Calculated properties

According to PBEsol, MgCd4Zn3O8 (Pm) (-1.2% uniaxial strain along [001]) has a computed lowest direct bandgap of 0.237 eV. According to HSE06@PBE, rock salt PbTe (Fm-3m, #225) (at a pressure of 1 GPa) has a computed lowest direct bandgap of 0.938 eV. Experiment gives PbTe (rocksalt, Fm-3m) at ambient pressure a smallest direct gap of 0.32 eV (300 K). According to LDA, ordered InP0.5As0.5 (P-4m2, #115) (remark: doubtful: the gap is so narrow that the bands may be crossed or inverted) has a computed lowest direct bandgap of 0.101 eV. According to PBE, ScK3I6 (Fm-3m, #225) has a computed lowest direct bandgap of 2.354 eV. According to PBE+D3, an ultrathin sheet of ZnO (strained +0.75% along both in-plane axes) has a computed lowest direct bandgap of 3.456 eV. At the r2SCAN level, AlBi2ScO6 (R3, #146) (lattice fixed to that of ScBi2FeO6) shows a computed lowest direct bandgap of 3.517 eV. According to PW91, Ba2ZrTiO6 (P4mm) (started as P4mm) has a computed lowest direct bandgap of 2.424 eV. At the HSE06@PBE level, HfLi8O6 (R-3, #148) shows a computed lowest direct bandgap of 7.436 eV.